DFT results

Formula & Space group & Case & Theory & Result \\
\hline
hcp Cd & #194 & - & DFT-LDA & electronic density of states near the Fermi level (within about 0.2 eV) 0.235 states/eV per atom \\
rock-salt SiC & - & - & DFT (PBEsol) & electronic density of states near the Fermi level (within about 0.2 eV) 0.136 states/eV per atom; energy relative to zinc blende 654.6 meV/atom; ⟨v$_F$⟩ 5.131 10⁵ m/s \\
D03 Cu$_3$Al & - & under biaxial strain of +1.6% in the (001) plane & DFT (PBEsol) & electronic density of states near the Fermi level (within about 0.2 eV) 0.265 states/eV per atom; ⟨v$_F$⟩ 11.79 10⁵ m/s; direction-averaged ω$_p$ 9.113 eV; ab-plane unscreened plasma frequency 9.139 eV; ħω_p,c 9.061 eV; bulk resistivity × MFP, directional mean 7.117 10⁻¹⁶ Ω m² \\
LaSi$_2$ & #139 & - & DFT (PBE) & electronic density of states near the Fermi level (within about 0.2 eV) 0.415 states/eV per atom; ⟨v$_F$⟩ 7.201 10⁵ m/s \\
rock-salt LaS & Fm-3m & -2% biaxial strain in the (001) plane & DFT (PBEsol) & electronic density of states near the Fermi level (within about 0.2 eV) 0.532 states/eV per atom; ⟨v$_F$⟩ 7.284 10⁵ m/s; direction-averaged ω$_p$ 6.016 eV; ab-plane unscreened plasma frequency 6.097 eV; ħω_p,c 5.853 eV; bulk resistivity × MFP, directional mean 10.83 10⁻¹⁶ Ω m² \\
YAs & #225 & at the lattice parameters of ScAs & r2SCAN meta-GGA & electronic density of states near the Fermi level (within about 0.2 eV) 0.098 states/eV per atom; direction-averaged ω$_p$ 2.893 eV; bulk resistivity × MFP, directional mean 49.11 10⁻¹⁶ Ω m² \\
ZrTi$_2$N$_3$ & #164 & - & r2SCAN meta-GGA & electronic density of states near the Fermi level (within about 0.2 eV) 0.358 states/eV per atom \\
rock-salt ScN & #225 & - & DFT-LDA & electronic density of states near the Fermi level (within about 0.2 eV) 0.035 states/eV per atom \\